Simulation summary

At the r²SCAN level, a Si vacancy with added 4 H near the interface of Si3N4 on Si(001) (Si side of interface 1, d = 3.8 Å) (remark: one site in one model; the defect moves or rebonds away from this site; includes a wider rearrangement of the stack; not checked against measurements) shows a binding energy (positive if bound) relative to 4 separate atoms of interstitial H 8.5 Å into the Si (Fermi level at the CBM of Si) of 8.13 eV.